First-principles data

DFT (PBE) gives ordered Ba0.5Sr0.5Pb (space group Pm) a DOS within ~0.4 eV of EF of 0.478 states/eV per atom and a ΔE_mix vs. Cmcm BaPb and Cmcm SrPb of 4.214 meV/atom.